DFT results

crystal	space group	method	atomic volume [Å^3/atom]
tetragonal Cd3Pt4Al	I4/mmm	HSE06	16.4